LAK gives MoPt2-type Ni<sub>2</sub>V (remark: doubtful: it includes the strain energy of another functional's geometry) a ΔH<sub>f</sub> of -0.13 eV atom⁻¹. GGA-PBEsol gives CoSi (P6<sub>3</sub>/mmc) (started as wurtzite) a density ρ of 5.018 g/cm³, a mean nearest-neighbour (NN) spacing of 2.220 Å, a lattice parameter a of 3.870 Å, a unit-cell parameter c of 4.439 Å and a minimum nearest-neighbour distance for Co of 2.220 Å. As measured, CoSi (B20, P213) has a density of 6.5 g/cm³. PET-OMat-S (machine-learned potential) gives ordered LiTa<sub>0.5</sub>Nb<sub>0.5</sub>S<sub>3</sub> (R3) (-1% biaxial strain in the (0001) plane) an energy relative to the unstrained structure of 1.159 meV atom⁻¹ and a mean in-plane stress (negative in compression) of -0.935 GPa. optB88-vdW predicts that PtSnS<sub>4</sub> (C2/m) has a frequency of the lowest Γ-point optical mode (negative values denote imaginary frequencies) of 93.52 cm⁻¹. GGA-PBE predicts that AuIr (Pm-3m) has a calculated band gap of 0.00 eV. PET-OMat-S (machine-learned potential) gives wurtzite ZnSe (P6<sub>3</sub>mc) a B<sub>0</sub> of 56 GPa. Measurements on ZnSe (F-43m) find a bulk modulus of 59 GPa (polycrystal, 298 K). PBE+D3(BJ) predicts that VMoS<sub>3</sub>Se (P3m1) has a lattice parameter a of 3.182 Å, a unit-cell parameter c of 11.93 Å, a density ρ of 5.113 g/cm³ and a mean nearest-neighbour (NN) spacing of 2.395 Å. GGA-PBE predicts that ZnCuSrGe<sub>2</sub> (I-4m2) (+1.5% biaxial strain in the (001) plane) has an atomic volume of 20.2 A^3/atom. GGA-PBE predicts that ordered Sn<sub>0.5</sub>Si<sub>0.5</sub>O<sub>2</sub> (C2) has an atomic volume of 18.8 A^3/atom. WC predicts that BiPd (P21/c) has a calculated band gap of 0.00 eV. In the lab, BiPd (orthorhombic, Cmc21) shows a band gap of 0 eV (a metal, no gap). GGA-PBE predicts that Ag2Cu2OS (Cmm2) (-2% uniaxial strain along [100]) has a lattice parameter a of 6.174 Å, a lattice constant b of 7.735 Å, a unit-cell parameter c of 4.789 Å, a density ρ of 5.676 g/cm³, a mean nearest-neighbour (NN) spacing of 1.990 Å and a smallest first-neighbour distance of sulfur of 2.118 Å. DFT-LDA predicts that TiPbO<sub>3</sub> (P4mm) (remark: doubtful) has a CBM effective mass of 0.73 m₀. GGA-PBEsol gives InKP<sub>2</sub>S<sub>7</sub> (C2) (-3% biaxial strain in the (010) plane) an energy relative to the unstrained structure of 6.845 meV atom⁻¹ and a mean in-plane stress (negative in compression) of -1.476 GPa. GGA-PBEsol predicts that Ti<sub>2</sub>CoMnO<sub>6</sub> (R3) (remark: not the ground state) has an atomic volume of 10.1 A^3/atom. GGA-PBEsol gives a sheet of Ga2SeS (-1% biaxial strain in its plane) (remark: doubtful) a CBM depth below vacuum of 3.85 eV. MACE-MPA-0 (machine-learned potential) gives rutile GeO2 (P42/mnm) (+1.5% biaxial strain in the (110) plane) (remark: without LO-TO splitting) an ω<sub>max</sub>(Γ) of 753 cm⁻¹. In the lab, unstrained GeO2 (rutile, P42/mnm) shows a highest zone-centre phonon of 870 cm⁻¹ (single crystal, B2g, Raman). LAK gives SnIn<sub>2</sub>Au<sub>3</sub> (C2/m) a density of states within about 0.2 eV of the Fermi energy of 0.264 states/eV per atom. SevenNet-l3i5 (machine-learned potential) predicts that NiCoGe<sub>4</sub> (R-3m) has a B<sub>0</sub> of 112 GPa. r²SCAN gives C15 Zn<sub>2</sub>Hf a density of states within about 0.2 eV of the Fermi energy of 1.032 states/eV per atom. GGA-PBE predicts that Ti3VO8 (Cmmm) (started as Cmmm (form 1)) has a max. atomic spin moment m<sub>s</sub> of 0.679 μ_B. PBE+D3(BJ) predicts that Bi<sub>2</sub>Li<sub>2</sub>SO<sub>3</sub> (Imm2) has a CBM effective mass of 1.16 m₀. GGA-PBE predicts that PdSeO<sub>4</sub> (C2/c) (+3.6% shear strain between [100] and [010]) has a directional harmonic mean hole mass ⟨1/m<sub>h</sub>*⟩⁻¹ of 3.525 m₀, an energy relative to the unstrained structure of 1.412 meV atom⁻¹ and a shear stress τ of 0.731 GPa. PET-OMAD-S (machine-learned potential) gives Mg<sub>2</sub>Hg<sub>2</sub>BeTe<sub>5</sub> (R3m) a ΔH<sub>f</sub> of -0.39 eV atom⁻¹. WC gives hexagonal antiperovskite Ba<sub>3</sub>NaN (+4.5% shear strain between [0001] and [1-100]) a density of states within about 0.2 eV of the Fermi energy of 0.788 states/eV per atom.